Cs2NaCrF6 (space group R-3m) was studied in r²SCAN+U (remark: the magnetic order is undecided), where its site magnetic moment (max.) equals 2.42 μB, its saturation magnetic polarisation Js equals 0.21 T and its energetic preference for ferromagnetism over the lowest-lying alternative ordering equals 0.0 meV per magnetic atom.
CoZr2N2Se2 (space group R-3m) was studied in DFT-r2SCAN (remark: the magnetic order is undecided), where its site magnetic moment (max.) equals 2.43 μB and its saturation magnetic polarisation Js equals 0.00 T.
Ba4Se3 (space group R-3m) was studied in r²SCAN+rVV10 (remark: the magnetic order is undecided), where its site magnetic moment (max.) equals 0.06 μB, its saturation magnetic polarisation Js equals 0.01 T and its abs((N_↑ − N_↓)/(N_↑ + N_↓)) at EF equals 1 %.
Within DFT-r2SCAN, Tc3Co (space group R-3m) (remark: the magnetic order is undecided) is found to have a site magnetic moment (max.) of 0.94 μB, a saturation magnetic polarisation Js of 0.13 T, an abs((N_↑ − N_↓)/(N_↑ + N_↓)) at EF of 29 % and an energetic preference for ferromagnetism over the lowest-lying alternative ordering of 4 meV per magnetic atom.
Within DFT-r2SCAN, La3InTh2N4 (space group P63/mmc) is found to have a site magnetic moment (max.) of 0.12 μB, a saturation magnetic polarisation Js of 0.06 T and an abs((N_↑ − N_↓)/(N_↑ + N_↓)) at EF of 20 %.
TcGa2Al (space group P42/mnm) was studied in DFT-r2SCAN (remark: the magnetic order is undecided), where its site magnetic moment (max.) equals 0.44 μB, its saturation magnetic polarisation Js equals 0.13 T, its abs((N_↑ − N_↓)/(N_↑ + N_↓)) at EF equals 10 % and its energetic preference for ferromagnetism over the lowest-lying alternative ordering equals 2 meV per magnetic atom.
Cr2Si (space group I4/mcm) was studied in DFT-r2SCAN, where its site magnetic moment (max.) equals 2.73 μB, its saturation magnetic polarisation Js equals 0.00 T, its abs((N_↑ − N_↓)/(N_↑ + N_↓)) at EF equals 0.00 % and its energetic preference for ferromagnetism over the lowest-lying alternative ordering equals -221 meV per magnetic atom.
Within DFT-r2SCAN, AuSi7(P2O7)8 (space group P-1) (remark: the magnetic order is undecided) is found to have a site magnetic moment (max.) of 0.39 μB.